DFT (r2SCAN) run on LiAlTiO4 (Imma) finished: density = 3.55 g/cm³, energy above competing phases = 40 meV/atom, cohesive energy = 6.12 eV/atom
DFT (r2SCAN) run on TaN (P3m1) finished: density = 15.17 g/cm³, energy above competing phases = 67 meV/atom, cohesive energy = 7.66 eV/atom, states at Fermi level = 0.11 per eV per atom; vs measured: TaN (hexagonal, P-62m): cohesive energy 7.8 eV per atom (atomization enthalpy at 298 K, thermochemical cycle); TaN (phase not stated): density 13.7 g/cm³ (bulk)
r2SCAN+rVV10 run on AuGeSe3 (C2/m) finished: density = 6.61 g/cm³, energy above competing phases = 27 meV/atom, cohesive energy = 3.38 eV/atom
DFT (r2SCAN) run on Fe6AlSi (P4/mmm) finished: density = 6.90 g/cm³, energy above competing phases = 22 meV/atom, cohesive energy = 4.71 eV/atom, states at Fermi level = 0.62 per eV per atom
DFT (r2SCAN) run on Nb6Mn6BeSi4C (P-62m) finished: density = 7.00 g/cm³, cohesive energy = 5.33 eV/atom, states at Fermi level = 0.626 per eV per atom
DFT (r2SCAN) run on Mg6As (Pmmn) finished: density = 2.28 g/cm³, energy above competing phases = 46 meV/atom, cohesive energy = 2.11 eV/atom, states at Fermi level = 0.31 per eV per atom
r2SCAN+rVV10 run on CuC (P-3m1) finished: density = 6.27 g/cm³, energy above competing phases = 20 meV/atom, cohesive energy = 5.90 eV/atom, states at Fermi level = 0.15 per eV per atom; vs measured: CuC (face-centered tetragonal, CaC2-like): density 4.62 g/cm³ (pycnometry)
DFT (r2SCAN) run on FePt2Cu (I4/mmm) finished: density = 15.45 g/cm³, energy above competing phases = -53 meV/atom, cohesive energy = 5.31 eV/atom, states at Fermi level = 0.40 per eV per atom; vs measured: FePt2Cu (tulameenite, P4/mmm): density 15.6 g/cm³ (calculated from lattice constants, X-ray cell)
DFT (r2SCAN) run on SrY2BiSe6 (P1) finished: density = 5.12 g/cm³, energy above competing phases = 35 meV/atom, cohesive energy = 4.41 eV/atom
r2SCAN+rVV10 run on CoMn2Br6 (Pnnm) finished: density = 4.81 g/cm³, energy above competing phases = 49 meV/atom, cohesive energy = 3.28 eV/atom
r2SCAN+rVV10 run on Y2PtP2S (Pm) finished: density = 6.58 g/cm³, energy above competing phases = 237 meV/atom, cohesive energy = 5.66 eV/atom, states at Fermi level = 0.25 per eV per atom
DFT (r2SCAN) run on Cu2Te (P-3m1) finished: density = 7.19 g/cm³, cohesive energy = 3.40 eV/atom, states at Fermi level = 0.128 per eV per atom; vs measured: Cu2Te (hexagonal, P6/mmm): density 7.27 g/cm³; Cu2Te (phase not stated): cohesive energy 3.18 eV per atom (heats of formation)
DFT (r2SCAN) run on WIr3Si4 (P2_1/m) finished: density = 12.62 g/cm³, energy above competing phases = 50 meV/atom, cohesive energy = 6.57 eV/atom, states at Fermi level = 0.34 per eV per atom
DFT (r2SCAN) run on In2NbO3 (P1) finished: density = 6.20 g/cm³, energy above competing phases = 29 meV/atom, cohesive energy = 5.22 eV/atom, states at Fermi level = 0.11 per eV per atom
DFT (r2SCAN) run on Zn3Fe2SiS8 (P-4) finished: density = 3.47 g/cm³, energy above competing phases = 46 meV/atom, cohesive energy = 3.74 eV/atom
DFT (r2SCAN) run on SrSc2SiO6 (P-1) finished: density = 3.92 g/cm³, energy above competing phases = 39 meV/atom, cohesive energy = 6.68 eV/atom
r2SCAN+rVV10 run on NbSe (P4/nmm) finished: density = 7.45 g/cm³, energy above competing phases = 241 meV/atom, cohesive energy = 5.41 eV/atom, states at Fermi level = 0.84 per eV per atom
DFT (r2SCAN) run on PtSi3 (R-3m) finished: density = 6.60 g/cm³, energy above competing phases = 28 meV/atom, cohesive energy = 5.24 eV/atom, states at Fermi level = 0.15 per eV per atom
DFT (r2SCAN) run on YTiN (Cmm2) finished: density = 5.09 g/cm³, energy above competing phases = 35 meV/atom, cohesive energy = 5.88 eV/atom, states at Fermi level = 0.45 per eV per atom
r2SCAN+U run on SrCoO2 (I-42d) finished: density = 5.26 g/cm³, energy above competing phases = 89 meV/atom
DFT (r2SCAN) run on Cr8B (Cmcm) finished: density = 6.66 g/cm³, energy above competing phases = 24 meV/atom, cohesive energy = 3.86 eV/atom, states at Fermi level = 0.24 per eV per atom
DFT (r2SCAN) run on Cr5B (Pmmm) finished: density = 6.53 g/cm³, energy above competing phases = 49 meV/atom, cohesive energy = 4.03 eV/atom, states at Fermi level = 0.22 per eV per atom
DFT (r2SCAN) run on BaRu2O5 (Cmmm) finished: density = 7.04 g/cm³, energy above competing phases = 112 meV/atom, cohesive energy = 5.22 eV/atom
DFT (r2SCAN) run on RbBeSb (P-6m2) finished: density = 4.02 g/cm³, energy above competing phases = 52 meV/atom, cohesive energy = 2.70 eV/atom
r2SCAN+U run on Li4Ni3Sn3Nb2O16 (Cm) finished: density = 5.38 g/cm³, energy above competing phases = 40 meV/atom
r2SCAN+rVV10 run on Ni2TeS2 (P-1) finished: density = 5.67 g/cm³, energy above competing phases = 64 meV/atom, cohesive energy = 4.06 eV/atom, states at Fermi level = 0.47 per eV per atom
r2SCAN+rVV10 run on ordered In0.5Al0.5Se (I4/mcm) finished: density = 4.91 g/cm³, cohesive energy = 3.73 eV/atom, states at Fermi level = 0.018 per eV per atom
DFT (r2SCAN) run on PtHfIrO6 (P21/c) finished: density = 11.08 g/cm³, cohesive energy = 5.77 eV/atom, states at Fermi level = 0.143 per eV per atom
r2SCAN+rVV10 run on Sb(SO4)F3 (P2_12_12_1) finished: density = 3.82 g/cm³, energy above competing phases = -62 meV/atom, cohesive energy = 4.01 eV/atom
r2SCAN+rVV10 run on Cu2ReCl6 (P-31c) finished: density = 4.48 g/cm³, energy above competing phases = 34 meV/atom, cohesive energy = 3.47 eV/atom
DFT (r2SCAN) run on CaNiC (P21/m), no spin finished: density = 4.15 g/cm³, cohesive energy = 4.84 eV/atom, states at Fermi level = 0.468 per eV per atom
r2SCAN+U run on Fe3InO6 (Cm) finished: density = 5.28 g/cm³